DFT results

MnNi6Zn (space group P-6m2), neutral O interstitial, 24-atom cell by HSE -> near-Fermi-level density of states (DOS, window half-width ≈ 0.4 eV) 0.285 states/eV per atom, DOS spin polarization near E$_{F}$ -28.79 %, total spin magnetic moment of the cell 24.18 μB, largest single-site spin moment (m$_{max}$) 3.886 μB
OsRh$_{4}$ (space group No. 12) by GGA-PBEsol -> near-Fermi-level density of states (DOS, window half-width ≈ 0.4 eV) 1.160 states/eV per atom, G$_{VRH}$ 189.9 GPa, isotropic Young's modulus in the Voigt–Reuss–Hill (VRH) scheme 475.5 GPa, Poisson's ratio (Hill) 0.252, longitudinal sound velocity v$_{l}$ (polycrystalline) 6.239 km/s, transverse acoustic velocity v$_{T}$ in polycrystalline form 3.594 km/s
Ru2Rh3Pt2 (space group C2/m) by r²SCAN -> near-Fermi-level density of states (DOS, window half-width ≈ 0.4 eV) 1.193 states/eV per atom, G$_{VRH}$ 164.8 GPa, isotropic Young's modulus in the Voigt–Reuss–Hill (VRH) scheme 416.7 GPa, Poisson's ratio (Hill) 0.264, longitudinal sound velocity v$_{l}$ (polycrystalline) 5.821 km/s, transverse acoustic velocity v$_{T}$ in polycrystalline form 3.294 km/s
SrAl$_{3}$Si (space group No. 107), neutral $\mathrm{V_{Sr}}$, 45-atom cell by r2SCAN+SOC -> near-Fermi-level density of states (DOS, window half-width ≈ 0.4 eV) 0.314 states/eV per atom
NbMoS2Se2 (space group Imm2), As substituting for S (next to 3 Nb), 1 in 8 by SCAN+rVV10 -> near-Fermi-level density of states (DOS, window half-width ≈ 0.4 eV) 0.368 states/eV per atom
TiFeIrIn (space group No. 216) by r²SCAN -> near-Fermi-level density of states (DOS, window half-width ≈ 0.4 eV) 0.413 states/eV per atom
TaPt9Cu2 (space group P4/mmm), Nb substituting for Ta, 1 in 4 by r²SCAN -> near-Fermi-level density of states (DOS, window half-width ≈ 0.4 eV) 0.827 states/eV per atom
Fe$_{7}$PdB$_{4}$ (space group No. 38), far pair by DFT-LDA -> near-Fermi-level density of states (DOS, window half-width ≈ 0.4 eV) 0.899 states/eV per atom, DOS spin polarization near E$_{F}$ -17.06 %, total spin magnetic moment of the cell 24.43 μB, largest single-site spin moment (m$_{max}$) 1.972 μB
SrCo$_{2}$GeP (space group No. 107) by r²SCAN -> near-Fermi-level density of states (DOS, window half-width ≈ 0.4 eV) 0.549 states/eV per atom
MnAl12 (space group Im-3), Pb substituting for Al, 1 in 24 by r2SCAN+rVV10 -> near-Fermi-level density of states (DOS, window half-width ≈ 0.4 eV) 0.293 states/eV per atom
dolerophanite (Cu$_{2}$SO$_{5}$), $\mathrm{Bi_{Cu}}$ (4-fold site), 12.5% Bi by GGA-PBEsol (remark: doubtful: the moment doesn't fit the electron count, so bands are partly filled on this k-mesh) -> near-Fermi-level density of states (DOS, window half-width ≈ 0.4 eV) 0.332 states/eV per atom, DOS spin polarization near E$_{F}$ -6.47 %, total spin magnetic moment of the cell 5.081 μB, largest single-site spin moment (m$_{max}$) 0.535 μB
CrNi$_{3}$ (space group No. 123) by vdW-DF3-opt2 -> near-Fermi-level density of states (DOS, window half-width ≈ 0.4 eV) 1.444 states/eV per atom
PdAg8 (space group I4/mmm), neutral Ag vacancy (next to 11 Ag and 1 Pd), 27-atom cell by GGA-PBEsol -> near-Fermi-level density of states (DOS, window half-width ≈ 0.4 eV) 0.269 states/eV per atom
Nb2Mo4IrAl (space group Pm), neutral Ir-on-Nb antisite (site 1 of 2), 32-atom cell by r2SCAN+SOC -> near-Fermi-level density of states (DOS, window half-width ≈ 0.4 eV) 0.849 states/eV per atom
Ag12InAu3 (space group Fmm2) by GGA-PBEsol -> near-Fermi-level density of states (DOS, window half-width ≈ 0.4 eV) 0.266 states/eV per atom, excess enthalpy over a mechanical mixture of Pmmn Ag$_{3}$In and Pmmn Ag$_{3}$Au -2.708 meV atom⁻¹
Cr4AgZnS8 (space group F-43m), V substituting for Cr, 12.5% V by r²SCAN -> near-Fermi-level density of states (DOS, window half-width ≈ 0.4 eV) 0.270 states/eV per atom, DOS spin polarization near E$_{F}$ 76.32 %, total spin magnetic moment of the cell 21.02 μB, largest single-site spin moment (m$_{max}$) 2.795 μB